With HSE06, we obtain for a neutral H interstitial in Sr2PtPd3 in R-3m (24-atom cell, from the pure elements) (remark: doubtful: it includes the strain energy of another functional's geometry) a formation enthalpy of -0.03 eV. Calculations on a Ru_Mo center in scheelite-type BaMoO4 (1/8 substitution) with r2SCAN yield a unit-cell edge length a of 5.611 Å, a length of lattice vector c of 12.77 Å, a mean dopant–neighbour distance over the 4 closest atoms of 1.772 Å and a relative variation of the volume per atom of -0.045 %. With PBEsol, we obtain for Zr2TiCo6P6 in Fmmm (remark: doubtful: it relaxed to a cell whose proportions differ from the given one's by over 8%) a ΔEf of -0.99 eV/atom. With LDA, we obtain for a 2D form of WMo4Se10 in Cm (2-layer slab) (remark: doubtful) an E_vac − E_CBM of 4.22 eV. Calculations on MgBeSn2As4 in I-4 with PBEsol yield a K0 of 58 GPa. With LDA, we obtain for Ni2Pt2Al3Si5 in Fmm2 (remark: doubtful: it includes the strain energy of another functional's geometry) an alloy formation enthalpy from the P4/mmm parent compounds NiPtAl4 and NiPtSi4 of -102.0 meV per atom. Calculations on a (001)-oriented surface of Tl2ReCl2Br4 in C2/m (5.9 Å thin film) with HLE16 (remark: not the ground state) yield an ionization energy of 7.93 eV. With HSE06, we obtain for La2RuPd in Fm-3m a density of states within about 0.4 eV of the Fermi energy of 0.450 states/eV per atom. With HSE06, we obtain for a (100)-oriented surface of Mg2Cd2HgTe5 in Imm2 (4.6 Å thin film) an ionization energy of 6.03 eV. With PET-MAD-S 1.6 (machine-learned potential), we obtain for Ba2ZnNAs in P21/m a Hill-averaged shear modulus GH of 25.66 GPa, a Hill-averaged Young's modulus of 65.00 GPa, a ν_VRH of 0.267, a longitudinal acoustic velocity (polycrystalline average) of 3.836 km s⁻¹, a transverse elastic wave velocity in the polycrystal of 2.164 km s⁻¹ and a ΘD (elastic) of 241.9 K. Calculations on Mg2Pd3AuZn10 in Cm with r2SCAN yield a density of states within about 0.4 eV of the Fermi energy of 0.280 states/eV per atom and an alloy formation enthalpy from the Immm parent compounds MgPd2Zn5 and MgAu2Zn5 of 1.423 meV per atom. With LDA+U, we obtain for a neutral Mn interstitial in BaMnS2O8 in P321 (36-atom cell) a net spin magnetization integrated over the cell of 18.07 μB and a maximum local spin moment of 4.414 μB. With r2SCAN, we obtain for a (110)-oriented surface of CaMg2Ir in Cmcm (11.7 Å thin film) a nearest-neighbor distance averaged over all atoms of 2.708 Å, a film thickness (nucleus to nucleus) of 10.50 Å and a minimum atomic pair distance r_min of 2.579 Å. With HSEsol, we obtain for Pb5S2Se3 in Immm a calculated Eg of 0.72 eV. With optB88-vdW, we obtain for Ca2ScAgTe4 in P2/m a cell volume per atom of 29.6 Å3/atom. With PBEsol, we obtain for a (100) film of Sc2ZrIn (about 13 Å thick ({110} on the underlying tetragonal axes)) a density of states within about 0.2 eV of the Fermi energy of 1.511 states/eV per atom. Calculations on a (11-20)-oriented surface of SrZn2P2 in P-3m1 (4.0 Å thin film) with r2SCAN yield an E_vac − E_CBM of 2.34 eV. With r2SCAN, we obtain for CrPd9Au2 in P4/mmm (remark: not the ground state) a density of states within about 0.4 eV of the Fermi energy of 1.109 states/eV per atom, a DOS spin polarization near EF of 19.04 % and a maximum local spin moment of 3.231 μB. With r2SCAN, we obtain for Ta5Nb3N12 in Pm (remark: doubtful: the cells may differ in a second way, such as a distortion that only some of them made, so their differences needn't come from the stated change) a density of states within about 0.4 eV of the Fermi energy of 0.236 states/eV per atom and an alloy formation enthalpy from the Pnma parent compounds Ta2N3 and Nb2N3 of -7.477 meV per atom. With PBEsol+DMFT, we obtain for Ti5VPb2O in Cm a maximum long-time d-shell magnetic moment in the paramagnetic phase of 0.468 μB, a maximum equal-time d-shell moment of 1.950 μB and a quasiparticle mass renormalization of 1.410. Calculations on a Zn_In center in Pd3InSn2 in C2/m (1/6 substitution) with PBEsol yield a density of states within about 0.4 eV of the Fermi energy of 0.424 states/eV per atom. With PBEsol, we obtain for the (010) surface of MgCd2ZnO4 in C2/m (6.3 Å film) a calculated smallest valence-to-conduction band gap at the same k-point of 0.149 eV. Calculations on a (100)-oriented surface of BaInAlTe4 in P4/nbm (12.8 Å thin film) with HISS+SOC yield a calculated Eg of 2.05 eV. With r2SCAN, we obtain for a neutral v_Sb center (next to 2 Ir and 8 Zr) in Zr10IrSb5 in C2 (32-atom supercell) a density of states within about 0.4 eV of the Fermi energy of 0.809 states/eV per atom.